SnPt2Te6 (space group P-3m1), neutral Sn-on-Pt antisite, 36-atom cell; PBE; density of states N(E) averaged over approximately EF ± 0.4 eV: 0.430 states/eV per atom
Cu3InO2 (space group R-3m, rhombohedral), (0001) slab, 13.1 Å slab; PBE; γ_surf: 0.06 J m⁻²
AlSb, (110) film, about 8 Å thick, with As for the outermost Sb; PBEsol; average nearest-neighbor distance: 2.607 Å; geometric thickness (center to center of the outermost atoms): 6.590 Å; substituent–host nearest-neighbor distance in the film: 2.512 Å
dibarium nitride (space group R-3m, rhombohedral), (11-20) slab, 7.8 Å slab; PBEsol; electron work function: 2.00 eV